- clean W(110), surface W atom (bonded to 10 W, and to C and Co of the adsorbate; level with the adsorbate-free surface's top heavy atom) beside the adsorbed product of the step CoCp(CO)2 → Co(C5H5)(CO)* + CO*, coverage 0.88 × 10¹⁴ cm⁻²: r2SCAN ΔSCF on r2SCAN+rVV10 geometries (remark: its lab check passed, but had no case like this; the product may have lower forms) W 4f7/2 binding energy (referenced to the Fermi level, calibrated to one measured line) 31.11 eV, XPS chemical shift of W 4f7/2 from the substrate component -0.28 eV, W 4f7/2 core-level shift excluding final-state screening, relative to the same line of the substrate -0.20 eV, final-state (screening) contribution to the W 4f7/2 binding energy shift from the substrate line -0.08 eV